- bare Cu(111), (2,4-dimethylpentadienyl)(ethylcyclopentadienyl)ruthenium adsorbed on a full inhibitor layer of 3-hexyne (bound by hexyne → C6H9* + ½ H2; 2.7 per nm²), 1.48 nm² cell: rev-vdW-DF2//r²SCAN+rVV10 (remark: not checked against measurements) molecular ΔE_ads (negative for binding) -0.57 eV
- (2×2) oxygen-covered Ru(0001) surface (¼ ML in threefold hcp sites), reaction [C6H6N]H* + Ru(EtCp)2 → [C6H6N]Ru(EtCp)* + EtCpH (Ru(EtCp)2 = bis(ethylcyclopentadienyl)ruthenium) at a full inhibitor layer of aniline (bound by aniline → C6H6N* + ½ H2; 4.0 per nm²), cell footprint 1.76 nm², gas pressure set to 10 Pa: transition-state theory on r²SCAN+rVV10 (remark: not checked against measurements; from a constrained structure, not a true saddle; with estimated vibrations) base-10 logarithm of the Arrhenius A factor for reaction from the adsorbed precursor state in s⁻¹ at 250 °C 14.1, log10 of the rate constant from the adsorbed state in s⁻¹ at 250 °C -36.7
- OH-terminated amorphous HfO2 (6.7 OH nm⁻²), reaction O-H* + Hf(NMe2)4 → O-Hf(NMe2)3* + HNMe2 (Hf(NMe2)4 = tetrakis(dimethylamido)hafnium) at a full inhibitor layer of benzoic acid (bound by PhCOOH + OH* → C7H5O2* + H2O; 5.0 per nm²), cell footprint 1.19 nm²: rev-vdW-DF2//r²SCAN+rVV10 (remark: not checked against measurements; from a constrained structure, not a true saddle; one patch of a glass that a learned potential made) ETS − E(separated reactants) 8.69 eV, Ea from the adsorbed state 9.34 eV, increase in TS energy caused by the inhibitor, relative to the uninhibited surface, each at its best site 10.36 eV
- methylated amorphous SiO2 (a model of SiOCH), with 2.8 Si-CH3 and 1.4 OH per nm², carrying the product of O-H* + MoCp2H2 → O-MoH2(C5H5)* + CpH, H2 adsorbed, cell footprint 1.45 nm²: rev-vdW-DF2//r²SCAN+rVV10 (remark: not checked against measurements; one patch of a glass that a learned potential made; the slab may have a lower form) molecular ΔE_ads (negative for binding) -0.23 eV
- bare TiN(100), WOCl4 adsorbed on a full inhibitor layer of butanethiol (bound by BuSH → C4H9S* + ½ H2; 5.6 per nm²), 1.78 nm² cell: transition-state theory on optB88-vdW//r²SCAN+rVV10 (remark: not checked against measurements; the adsorbed precursor is ionized, so this holds only at about one per cell; the reference layer relaxed to a lower form; with estimated vibrations) Arrhenius E_des for intact molecular desorption at 400 °C 0.70 eV, log10[k_des,mol (s⁻¹)] at 250 °C 10.0, log10[k_des,mol (s⁻¹)] at 400 °C 11.5, log10[k_des,mol (s⁻¹)] at 550 °C 12.4
- pristine W(110), WCl5 adsorbed on a full inhibitor layer of butanethiol (bound by BuSH → C4H9S* + ½ H2; 6.1 per nm²), cell footprint 1.48 nm², gas pressure set to 10 Pa: transition-state theory on optB88-vdW//r²SCAN+rVV10 (remark: not checked against measurements; the adsorbed precursor is ionized, so this holds only at about one per cell; with estimated vibrations) log10 θ_mol,eq (fractional, non-reactive) at 400 °C -5.2
- β-Si3N4(0001) with 6.0 OH and 6.0 NH per nm², reaction O-H* + Ru(C6H6)(chd) → O-Ru(C6H6)(chd·H)* (Ru(C6H6)(chd) = (benzene)(1,3-cyclohexadiene)ruthenium), 1.50 nm² cell: optB88-vdW//r²SCAN+rVV10 (remark: r2SCAN+rVV10 missed its lab check on barriers; a lower path may exist; the saddle may be that of another motion; the slab has a lower form) Ea from the adsorbed state 0.73 eV, ETS − E(separated reactants) -0.13 eV
- a-Al2O3 (F coverage: 7.2 nm⁻²), reaction Hf(OtBu)4 → Hf(OtBu)3* + OtBu* (Hf(OtBu)4 = tetrakis(tert-butoxo)hafnium), cell footprint 2.22 nm²: rev-vdW-DF2//r²SCAN+rVV10 (remark: not checked against measurements; one patch of a glass that a learned potential made; the slab has a lower form) ΔE_rxn (separated reactants → adsorbed products) -3.42 eV
- Si(100)-(2×1), with one H on each dimer atom, carrying the product of Mo(PhEt)2 → Mo(PhEt)* + PhEt (with further changes of bonds), reaction MoH2(PhEt)* + H2 → MoH3(PhEt·H)*, cell footprint 1.18 nm²: HSE06-D3(BJ)//r²SCAN+rVV10 (remark: not checked against measurements; the precursor's own reaction is doubtful) ΔE_rxn (separated reactants → adsorbed products) 0.29 eV
- amorphous MoO3 with 4.1 OH per nm² (a model of molybdenum's native oxide), carrying the product of MoOCl4 → MoOCl3* + Cl*, reaction MoOCl3* + H2 → MoHCl3(OH)*, 1.46 nm² cell, gas at 10 Pa: transition-state theory on optB88-vdW//r²SCAN+rVV10 (remark: not checked against measurements; one patch of a glass that a learned potential made; the precursor's own reaction is doubtful; the product can fall back, so it assumes a further step that takes 1 s; with estimated vibrations) base-10 logarithm of the per-site net rate in s⁻¹ at 150 °C, assuming no competing reactions -26.3, base-10 logarithm of the per-site net rate in s⁻¹ at 250 °C, assuming no competing reactions -23.5, base-10 logarithm of the per-site net rate in s⁻¹ at 350 °C, assuming no competing reactions -21.6, base-10 logarithm of the per-site net rate in s⁻¹ at 450 °C, assuming no competing reactions -20.3
- 0.50 ML O/Mo(110) in the (2×1) phase (3-fold hollow sites), bis(cyclopentadienyl)ruthenium adsorbed, cell footprint 1.12 nm²: transition-state theory on optB88-vdW//r²SCAN+rVV10 (remark: not checked against measurements) Arrhenius E_des for intact molecular desorption at 250 °C 0.70 eV, log10[k_des,mol (s⁻¹)] at 150 °C 7.9, log10[k_des,mol (s⁻¹)] at 250 °C 9.5, log10[k_des,mol (s⁻¹)] at 350 °C 10.5, log10[k_des,mol (s⁻¹)] at 450 °C 11.3